DFT results

When Sr3Al2O6 (tristrontium aluminate) in I4/mmm is calculated with r2SCAN meta-GGA, the lattice thermal conductivity along a at 300 K by the Boltzmann equation in r2SCAN is 10.23 W/(m K), the lattice thermal conductivity along b at 300 K by the Boltzmann equation in r2SCAN is 10.23 W/(m K), the lattice thermal conductivity along c at 300 K by the Boltzmann equation in r2SCAN is 6.32 W/(m K), the free path beyond which half of the heat is carried at 300 K by the Boltzmann equation in r2SCAN is 19.9 nm, the mean lattice thermal conductivity with one isotope of each element at 300 K by the Boltzmann equation in r2SCAN is 8.96 W/(m K) and the share of the heat-carrying phonons' scattering that is by four-phonon collisions at 300 K by the Boltzmann equation in r2SCAN is 4.3 %.
When Li2SnSe3 in Cc is calculated with r²SCANh, the calculated least direct gap is 2.26 eV, the calculated band gap with spin-orbit coupling is 2.19 eV, the density is 3.99 g/cm³ and the energy above competing phases is -20 meV/atom. Experiment gives Li2SnSe3 (monoclinic) a density of 4.078 g/cm³ (single crystal, calculated from X-ray cell).
We ran HSE06+D3 on (CH9N6)(C2H3O2N6) in P-1 and found that its calculated band gap is 4.71 eV.
We ran DFT (PBEsol) on Y2MgAg3 intermetallic in P-3m1 and found that its resistivity at 300 K of a square wire 8 nm wide is 78.4 μΩ cm.
We ran r2SCAN meta-GGA on Gd3Ni6Al2 intermetallic in Im-3m and found that its bulk modulus is 105 GPa.
When lanthanum zirconium selenide (LaZr4Se8) in R-3m is calculated with r2SCAN meta-GGA, the net moment is 0.00 μB/atom.
When the (312) facet of TiVFe6 intermetallic in P4/mmm is calculated with r2SCAN meta-GGA, the work function is 4.02 eV.
We ran r2SCAN meta-GGA on the (111) surface of Ag2InGaO4 in C2/m and found that its ionization energy is 5.40 eV.